Simulation summary

* hexagonal Sr5Bi3 in P6_3/mcm, Pb-on-Bi substitution, 1/12 substitution: HSE06 D(E) averaged from about 0.4 eV below to about 0.4 eV above EF 0.227 states/eV per atom